{"compound": "reaction Ir(C2H4)2(Cp)* → Ir(cyclo[CCHCHCHCH])(C2H4)2* + H* on Si-terminated IrSi(011) (axes b < a < c)", "method": "RPBE//rev-vdW-DF2", "remark": "this method puts whole depositions too far uphill; an adsorbed state has a lower form, perhaps behind a barrier", "energy change of the surface reaction, each species adsorbed on its own [eV]": -0.90}
{"compound": "reaction 4 [Al(N(CH3)2)3]2(g) + TaI5(g) → Al3Ta(s) + 5 Al(N(CH3)2)2I(g) + 7 HN(CH3)2(g) + 7 CH3NCH2(g)", "method": "RPBE//rev-vdW-DF2", "remark": "this method missed its lab check, putting depositions too far uphill", "ΔE_elec of reaction [eV]": 8.74, "reaction free energy at 200 °C with each gas at 1 bar [eV]": -4.11, "reaction free energy at 300 °C with each gas at 1 bar [eV]": -6.59, "reaction free energy at 400 °C with each gas at 1 bar [eV]": -9.04}
{"compound": "Mg2Ir5SiB2", "space_group": "P4/mbm", "system": "r2SCAN structure", "method": "PBEsol + Boltzmann transport with a constant mean free path", "remark": "not checked against measurements", "orbital MR (B ⊥ I, Bλ = 100 T nm, three-axis average) [%]": 3.7, "orbital MR (B ⊥ I, Bλ = 1000 T nm, three-axis average) [%]": 85, "orbital magnetoresistance with field parallel to current (average of three axes, B times mean free path = 100 T nm) [%]": 2.5, "orbital magnetoresistance with field parallel to current (average of three axes, B times mean free path = 1000 T nm) [%]": 44}
{"compound": "gaseous Fe(C4H6)", "system": "name: (butadiene)iron", "method": "PBE0-D3(BJ)//ωB97X-D3(BJ)", "remark": "the triplet is spin-contaminated, so the true gap may differ much", "ΔE_elec(triplet − quintet) [eV]": 0.54}
{"compound": "solid In(C7H14NOS)3 (C7H14NOS has SMILES CC(C)N(C(=O)[S-])C(C)C)", "system": "molecular crystal, space group P-1, 2 formula units per primitive cell", "method": "rev-vdW-DF2", "remark": "this method missed its lab check on differences between like compounds; probably too high, as the crystal has no thermal expansion or disorder; a very soft mode may overstate the entropy and pressure", "Δ_subS at 298 K and 1 bar [J/(mol K)]": 317}
{"compound": "the fcc Ir(111) / D022 Al3Nb(112) junction", "system": "listed from the bottom up, matched at 13:3 surface cells, strained by up to 2.2%, each crystal's close-packed rows turned from the last one's by 21°", "method": "PBEsol", "remark": "the same calculation in r2SCAN missed its lab check; an idealized interface", "work of adhesion of Al₃Nb on Ir [J/m^2]": 4.46}
{"compound": "(0001)-oriented β-Si₃N₄ with 6.0 OH and 6.0 NH surface species per nm²", "system": "band of the bend of OH bonded to Si (mixed with the bend of NH bonded to two Si; motion of the slab's own bonds; 9 modes per cell), 1.5 nm² cell", "method": "rev-vdW-DF2", "remark": "such values missed their lab check in r2SCAN+rVV10", "harmonic freq. (intensity-weighted avg.) [cm-1]": 992}
{"compound": "reaction of the SiGe model cluster GeH₂(SiH₃)-SiH₃ with HF₂⁻ and NH₄⁺ in water that breaks the Ge–Si bond", "system": "3 further explicit waters, etchant at 1 mol/L, its parts already together, direct path with no adduct", "method": "r²SCAN-D4/SMD//B3LYP-D4", "remark": "this method missed its lab check; the change with temperature is unreliable; ωB97M-V's barriers for Ge and SiGe are far above those from measured etch rates", "base-10 logarithm of the per-bond Eyring rate in s⁻¹ at 80 °C and a pre-associated etchant concentration of 1 mol L⁻¹": -12.6}
{"compound": "gaseous Ni(PMe3)", "system": "name: (trimethylphosphine)nickel", "method": "B2GP-PLYP-D3(BJ)//ωB97X-D3(BJ)", "remark": "a ground state's spin is unsure", "relative electronic energy of the triplet (singlet = 0) [eV]": 1.26}
{"compound": "dissociative electron ionisation of isolated MnH(CO)₄ (products: MnH(CO)₃, CO⁺, 2 e⁻)", "method": "PBE0-D3(BJ)//ωB97X-D3(BJ)", "remark": "not checked against measurements; the double hybrid and the other functionals disagree; a ground state's spin is unsure", "0 K thermochemical threshold energy [eV]": 15.44}
{"compound": "nonpolar o-phase (Pbcn) Hf₀.₅Zr₀.₅O₂ (011) film with 3 layers of metal ions and vacuum on both sides", "system": "indexed on a 4.9 × 5.7 × 5.2 Å cell, Hf and Zr in alternate planes, bare", "method": "r²SCAN+rVV10", "remark": "not checked against measurements; it may have no barrier to the lower form; only metastable", "⟨M–O⟩ bond length of 2-coordinated O at the higher-vacuum-level termination [Å]": 1.98, "mean atoms-in-molecules (AIM) charge per O atom bonded to 2 cations at the face whose vacuum level lies higher [e]": -1.26, "⟨M–O⟩ bond length of 3-coordinated O at the higher-vacuum-level termination [Å]": 2.13, "mean atoms-in-molecules (AIM) charge per O atom bonded to 3 cations at the face whose vacuum level lies higher [e]": -1.31}
{"compound": "gaseous XeF3⁺", "system": "cation of: xenon trifluoride", "method": "ωB97M-V//ωB97X-D3(BJ)", "2S+1 (ground state)": 1}